{"formula": "clean AlN(000-1)-2×2 with Al adatoms", "case": "neutral P atom on N's site, 1.00 nm² cell", "xc": "HSE06-D3(BJ)//r²SCAN+rVV10", "remark": "r2SCAN+rVV10 missed its lab check", "ΔE_seg, 5th atomic layer → outermost-layer site bearing an adatom (< 0 if favourable) [eV]": -2.55, "segregation energy from the fifth atomic layer to a threefold site in the top atomic layer (negative if favorable) [eV]": -1.83, "E_seg (atomic layer 5 → 3, negative if favorable) [eV]": -1.56}